First-principles data

At the r2SCAN+rVV10 level, polar orthorhombic (Pca21) ZrO2 with Al on 6.25% of the cation sites and Ta on 6.25% of the cation sites (clamped to the polar phase's (001) plane at +2% biaxial strain, in its own lowest orientation, one quasi-random Zr28Al2Ta2O64 cell) (remark: not checked against measurements) shows a minimum pseudocubic lattice parameter of 4.973 Å, a length of the middle pseudocubic axis of 5.120 Å and a longest pseudocubic lattice parameter of 5.378 Å.
At the DFT-PBEsol level, Ce-doped antipolar orthorhombic Pbca HfO2 with 12.5% of the cation sites occupied by Ce (clamped to the polar phase's (001) plane at +2% biaxial strain, in its own lowest orientation, one quasi-random Hf28Ce4O64 cell) (remark: not checked against measurements) shows a minimum pseudocubic lattice parameter of 4.972 Å, a length of the middle pseudocubic axis of 5.173 Å and a longest pseudocubic lattice parameter of 5.371 Å.
According to r2SCAN+rVV10, Ce-alloyed polar Pca2₁ ZrO2 with Ce on 12.5% of cation sites (clamped to the polar phase's (001) plane at -2% biaxial strain, in its own lowest orientation, one quasi-random Zr28Ce4O64 cell) (remark: not checked against measurements) has a minimum pseudocubic lattice parameter of 5.010 Å, a length of the middle pseudocubic axis of 5.200 Å and a longest pseudocubic lattice parameter of 5.331 Å.
According to hybrid DFT (HSE06), Al/V co-doped tetragonal Hf0.5Zr0.5O2 (P42/nmc) with 9.38% Al and 9.38% V on the cation sites (stress-free, one quasi-random Hf13Zr13Al3V3O64 cell) (remark: not checked against measurements; the tetragonal cell is distorted, and is tetragonal only on average) has a minimum pseudocubic lattice parameter of 5.018 Å, a length of the middle pseudocubic axis of 5.046 Å and a longest pseudocubic lattice parameter of 5.280 Å.
At the r2SCAN+rVV10 level, non-polar orthorhombic (Pbcn) Hf0.75Zr0.25O2 with Ti on 3.12% of the cation sites (stress-free, one quasi-random Hf23Zr8TiO64 cell) (remark: not checked against measurements) shows a minimum pseudocubic lattice parameter of 4.914 Å, a length of the middle pseudocubic axis of 5.195 Å and a longest pseudocubic lattice parameter of 5.699 Å.
At the DFT-PBEsol level, P21/c monoclinic HfO2 in which N occupies 1.56% and H occupies 1.56% of the anion sites (stress-free, Hf32O62NH cell) (remark: not checked against measurements) shows a minimum pseudocubic lattice parameter of 5.101 Å, a length of the middle pseudocubic axis of 5.171 Å and a longest pseudocubic lattice parameter of 5.275 Å.
At the DFT (LDA) level, Lu-doped antipolar orthorhombic Pbca HfO2 with 6.25% Lu on the cation sites and 1.56% charge-compensating O vacancies on the O sites (clamped to the polar phase's (001) plane at -2% biaxial strain, in its own lowest orientation, one quasi-random Hf30Lu2O63 cell) (remark: not checked against measurements) shows a minimum pseudocubic lattice parameter of 4.888 Å, a length of the middle pseudocubic axis of 5.085 Å and a longest pseudocubic lattice parameter of 5.194 Å.
According to DFT (r2SCAN), polar orthorhombic (Pca21) HfO2 with Er on 6.25% of the cation sites and compensating vacancies on 1.56% of the O sites (clamped to the polar phase's (001) plane at +2% biaxial strain, in its own lowest orientation, one quasi-random Hf30Er2O63 cell) (remark: not checked against measurements) has a minimum pseudocubic lattice parameter of 4.993 Å, a length of the middle pseudocubic axis of 5.145 Å and a longest pseudocubic lattice parameter of 5.365 Å.
At the DFT-PBEsol level, orthorhombic Pbcn Hf0.5Zr0.5O2 (clamped to the polar phase's (101) plane at +3% biaxial strain, in its own lowest orientation, one quasi-random Hf16Zr16O64 cell) (remark: not checked against measurements) shows a minimum pseudocubic lattice parameter of 4.953 Å, a length of the middle pseudocubic axis of 5.185 Å and a longest pseudocubic lattice parameter of 5.671 Å.
According to DFT (LDA), monoclinic P21/c Hf0.75Zr0.25O2 with 6.25% cation-site Gd doping and 1.56% of O sites vacant for charge compensation (stress-free, one quasi-random Hf23Zr7Gd2O63 cell) (remark: not checked against measurements) has a minimum pseudocubic lattice parameter of 5.097 Å, a length of the middle pseudocubic axis of 5.159 Å and a longest pseudocubic lattice parameter of 5.254 Å.
At the DFT (LDA) level, N-substituted m-phase HfO2 (P21/c) with an anion-site N fraction of 3.12% and a compensating O-vacancy fraction of 1.56% (clamped to the polar phase's (001) plane at 0% biaxial strain, in its own lowest orientation, Hf32O61N2 cell) (remark: not checked against measurements) shows a minimum pseudocubic lattice parameter of 4.980 Å, a length of the middle pseudocubic axis of 5.178 Å and a longest pseudocubic lattice parameter of 5.224 Å.
At the DFT (LDA) level, non-polar orthorhombic (Pbcn) HfO2 with N on 3.12% of the anion sites and H on 3.12% of the anion sites (stress-free, Hf32O60N2H2 cell) (remark: not checked against measurements) shows a minimum pseudocubic lattice parameter of 4.910 Å, a length of the middle pseudocubic axis of 5.135 Å and a longest pseudocubic lattice parameter of 5.602 Å.
According to DFT (r2SCAN), polar orthorhombic (Pca21) ZrO2 with Sr on 6.25% of the cation sites and compensating vacancies on 3.12% of the O sites (clamped to the polar phase's (111) plane at 0% biaxial strain, in its own lowest orientation, one quasi-random Zr30Sr2O62 cell) (remark: not checked against measurements) has a minimum pseudocubic lattice parameter of 5.079 Å, a length of the middle pseudocubic axis of 5.150 Å and a longest pseudocubic lattice parameter of 5.307 Å.
According to r2SCAN+rVV10, tetragonal (P42/nmc) HfO2 with Sc on 12.5% of the cation sites and compensating vacancies on 3.12% of the O sites (clamped to the polar phase's (001) plane at 0% biaxial strain, in its own lowest orientation, one quasi-random Hf28Sc4O62 cell) (remark: not checked against measurements; the tetragonal cell is distorted, and is tetragonal only on average) has a minimum pseudocubic lattice parameter of 5.030 Å, a length of the middle pseudocubic axis of 5.058 Å and a longest pseudocubic lattice parameter of 5.204 Å.
According to r2SCAN+rVV10, Sr-doped antipolar orthorhombic Pbca Hf0.5Zr0.5O2 with 6.25% Sr on the cation sites and 3.12% charge-compensating O vacancies on the O sites (clamped to the polar phase's (001) plane at +2% biaxial strain, in its own lowest orientation, one quasi-random Hf15Zr15Sr2O62 cell) (remark: not checked against measurements) has a minimum pseudocubic lattice parameter of 4.952 Å, a length of the middle pseudocubic axis of 5.146 Å and a longest pseudocubic lattice parameter of 5.380 Å.
According to DFT (LDA), lanthanum and vanadium co-doped ZrO2, monoclinic P21/c polymorph, 9.38% and 9.38% of cation sites respectively (stress-free, one quasi-random Zr26La3V3O64 cell) (remark: not checked against measurements) has a minimum pseudocubic lattice parameter of 5.101 Å, a length of the middle pseudocubic axis of 5.178 Å and a longest pseudocubic lattice parameter of 5.305 Å.
According to hybrid DFT (HSE06), magnesium and tungsten co-doped Hf0.5Zr0.5O2, monoclinic P21/c polymorph, 6.25% and 6.25% of cation sites respectively (stress-free, one quasi-random Hf14Zr14Mg2W2O64 cell) (remark: not checked against measurements) has a minimum pseudocubic lattice parameter of 5.122 Å, a length of the middle pseudocubic axis of 5.159 Å and a longest pseudocubic lattice parameter of 5.301 Å.
At the DFT (LDA) level, polar orthorhombic (Pca21) Hf0.5Zr0.5O2 with Mg on 6.25% of the cation sites and compensating vacancies on 3.12% of the O sites (clamped to the polar phase's (001) plane at 0% biaxial strain, in its own lowest orientation, one quasi-random Hf15Zr15Mg2O62 cell) (remark: not checked against measurements) shows a minimum pseudocubic lattice parameter of 5.002 Å, a length of the middle pseudocubic axis of 5.030 Å and a longest pseudocubic lattice parameter of 5.167 Å.
According to DFT (LDA), antipolar orthorhombic (Pbca) ZrO2 with Ga on 6.25% of the cation sites and compensating vacancies on 1.56% of the O sites (clamped to the polar phase's (001) plane at +2% biaxial strain, in its own lowest orientation, one quasi-random Zr30Ga2O63 cell) (remark: not checked against measurements) has a minimum pseudocubic lattice parameter of 4.896 Å, a length of the middle pseudocubic axis of 5.107 Å and a longest pseudocubic lattice parameter of 5.301 Å.
At the r2SCAN+rVV10 level, HfO2 in the antipolar Pbca structure, dual-substituted on the cation sublattice with 3.12% Sc and 3.12% P (stress-free, one quasi-random Hf30ScPO64 cell) (remark: not checked against measurements) shows a minimum pseudocubic lattice parameter of 4.988 Å, a length of the middle pseudocubic axis of 5.063 Å and a longest pseudocubic lattice parameter of 5.229 Å.
According to DFT-PBEsol, HfO2 in the antipolar Pbca structure, dual-substituted on the cation sublattice with 6.25% La and 6.25% Ta (clamped to the polar phase's (001) plane at 0% biaxial strain, in its own lowest orientation, one quasi-random Hf28La2Ta2O64 cell) (remark: not checked against measurements) has a minimum pseudocubic lattice parameter of 5.032 Å, a length of the middle pseudocubic axis of 5.057 Å and a longest pseudocubic lattice parameter of 5.251 Å.
According to DFT (r2SCAN), Tm-doped antipolar orthorhombic Pbca Hf0.5Zr0.5O2 with 18.8% Tm on the cation sites and 4.69% charge-compensating O vacancies on the O sites (stress-free, one quasi-random Hf13Zr13Tm6O61 cell) (remark: not checked against measurements; a more distorted form of the stress-free antipolar phase is lower) has a minimum pseudocubic lattice parameter of 5.107 Å, a length of the middle pseudocubic axis of 5.148 Å and a longest pseudocubic lattice parameter of 5.228 Å.
According to DFT-PBEsol, Si-doped t-Hf0.25Zr0.75O2 (P42/nmc, 6.25% Si on cation sites) (stress-free, one quasi-random Zr23Hf7Si2O64 cell) (remark: not checked against measurements) has a minimum pseudocubic lattice parameter of 5.043 Å, a length of the middle pseudocubic axis of 5.056 Å and a longest pseudocubic lattice parameter of 5.189 Å.
According to r2SCAN+rVV10, La-doped antipolar orthorhombic Pbca HfO2 with 6.25% La on the cation sites and 1.56% charge-compensating O vacancies on the O sites (clamped to the polar phase's (001) plane at +3% biaxial strain, in its own lowest orientation, one quasi-random Hf30La2O63 cell) (remark: not checked against measurements) has a minimum pseudocubic lattice parameter of 4.910 Å, a length of the middle pseudocubic axis of 5.195 Å and a longest pseudocubic lattice parameter of 5.421 Å.
According to DFT-PBEsol, calcium and tungsten co-doped HfO2, monoclinic P21/c polymorph, 3.12% and 3.12% of cation sites respectively (stress-free, one quasi-random Hf30CaWO64 cell) (remark: not checked against measurements) has a minimum pseudocubic lattice parameter of 5.102 Å, a length of the middle pseudocubic axis of 5.180 Å and a longest pseudocubic lattice parameter of 5.269 Å.
At the DFT-PBEsol level, antipolar orthorhombic (Pbca) HfO2 with N on 1.56% of the anion sites and F on 1.56% of the anion sites (stress-free, Hf32O62NF cell) (remark: not checked against measurements) shows a minimum pseudocubic lattice parameter of 4.996 Å, a length of the middle pseudocubic axis of 5.054 Å and a longest pseudocubic lattice parameter of 5.218 Å.
At the DFT (r2SCAN) level, t-Hf0.75Zr0.25O2:Y (P42/nmc) with 12.5% Y on the cation sublattice and 3.12% charge-compensating V_O on the O sublattice (stress-free, one quasi-random Hf21Zr7Y4O62 cell) (remark: the tetragonal cell has distorted in this method) shows a minimum pseudocubic lattice parameter of 5.119 Å, a length of the middle pseudocubic axis of 5.120 Å and a longest pseudocubic lattice parameter of 5.156 Å.
According to DFT (r2SCAN), polar orthorhombic (Pca21) ZrO2 with La on 6.25% of the cation sites and compensating vacancies on 1.56% of the O sites (clamped to the polar phase's (001) plane at -3% biaxial strain, in its own lowest orientation, one quasi-random Zr30La2O63 cell) (remark: not checked against measurements) has a minimum pseudocubic lattice parameter of 4.946 Å, a length of the middle pseudocubic axis of 5.157 Å and a longest pseudocubic lattice parameter of 5.376 Å.
At the DFT (LDA) level, polar orthorhombic (Pca21) HfO2 with Nd on 6.25% of the cation sites and compensating vacancies on 1.56% of the O sites (clamped to the polar phase's (111) plane at 0% biaxial strain, in its own lowest orientation, one quasi-random Hf30Nd2O63 cell) (remark: not checked against measurements) shows a minimum pseudocubic lattice parameter of 5.002 Å, a length of the middle pseudocubic axis of 5.041 Å and a longest pseudocubic lattice parameter of 5.201 Å.
According to DFT (r2SCAN), Hf0.5Zr0.5O2 in the antipolar Pbca structure, dual-substituted on the cation sublattice with 3.12% Y and 3.12% P (stress-free, one quasi-random Hf15Zr15YPO64 cell) (remark: not checked against measurements) has a minimum pseudocubic lattice parameter of 5.034 Å, a length of the middle pseudocubic axis of 5.106 Å and a longest pseudocubic lattice parameter of 5.272 Å.
At the hybrid DFT (HSE06) level, magnesium and niobium co-doped ZrO2, monoclinic P21/c polymorph, 6.25% and 12.5% of cation sites respectively (stress-free, one quasi-random Zr26Nb4Mg2O64 cell) (remark: not checked against measurements) shows a minimum pseudocubic lattice parameter of 5.115 Å, a length of the middle pseudocubic axis of 5.170 Å and a longest pseudocubic lattice parameter of 5.299 Å.
According to DFT-PBEsol, monoclinic (P21/c) Hf0.75Zr0.25O2 with Si on 6.25% of the cation sites (stress-free, one quasi-random Hf23Zr7Si2O64 cell) (remark: not checked against measurements) has a minimum pseudocubic lattice parameter of 5.108 Å, a length of the middle pseudocubic axis of 5.112 Å and a longest pseudocubic lattice parameter of 5.323 Å.